First-principles data

Task: estimate the DFT-LDA result for tetragonal AuRu2Y3 (space group No. 123) (remark: doubtful).
Answer: mean density of states in a window of roughly ±0.2 eV centred on EF 0.466 states/eV per atom